the study of doping limits (r2SCAN+rVV10, against HSE06's band edges) run on Ca3MgSe4 (space group Cmmm) finished: p-type doping limit above the valence-band top = -0.30 eV, n-type doping limit below the conduction-band bottom = 0.16 eV, higher doping limit = 0.16 eV
the study of doping limits (r2SCAN, against HSE06's band edges) run on InTl3O6 (space group Ia-3, #206) finished: p-type doping limit above the valence-band top = 1.08 eV, n-type doping limit below the conduction-band bottom = -2.45 eV